Computed values

1. InGa4AlNSb5 in Cm: PET-OMat-S (machine-learned potential) ΔEf 0.0 eV/atom
2. BaLaAg2Sb2 in P-3m1: LDA (remark: doubtful: it includes the strain energy of another functional's geometry) ΔEf -0.8 eV/atom
3. ordered Ta0.5Nb0.5V5 in C2/m: PET-OMat-S (machine-learned potential) ΔEf 0.0 eV/atom
4. Sr2AuP in Fm-3m: rMS-RPBEl ΔEf -0.9 eV/atom
5. ScGaAlN3 in I4mm: vdW-DF-C09 ΔEf -1.5 eV/atom
6. ordered Sc0.5In0.5N in C2/m: MACE-MPA-0 (machine-learned potential) ΔEf -0.8 eV/atom
7. Ba5Sb2OTe in P4/mmm: HSE06 ΔEf -1.7 eV/atom
8. Sc4GaB3O12 in P-1: optB88-vdW (remark: doubtful: it includes the strain energy of another functional's geometry) ΔEf -2.9 eV/atom